Calculated properties

Compound & Space group & System & Theory & Result \\
\hline
InAs (indium arsenide) & F-43m, No. 216 & in biaxial tension in (111), equal strains in the plane, free along its normal & r²SCAN & mean in-plane true stress (at 12% biaxial strain) 8.87 GPa; mean in-plane true stress (at 14% biaxial strain) 9.42 GPa; mean in-plane true stress (at 16% biaxial strain) 9.78 GPa; mean in-plane true stress (at 18% biaxial strain) 10.0 GPa; mean in-plane true stress (at 20% biaxial strain) 10.1 GPa; mean in-plane true stress (at 22% biaxial strain) 10.0 GPa \\
GeTe & R3m & polar rhombohedral structure, in biaxial tension in (0001), equal strains in the plane, free along its normal & r²SCAN & mean in-plane true stress (at 0.8% biaxial strain) 0.74 GPa; mean in-plane true stress (at 2% biaxial strain) 1.75 GPa \\
BAs & F-43m & in biaxial tension in (100), equal strains in the plane, free along its normal & RPBE & mean in-plane true stress (at 24% biaxial strain) 26.6 GPa; mean in-plane true stress (at 26% biaxial strain) 26.4 GPa; mean in-plane true stress (at 28% biaxial strain) 13.8 GPa \\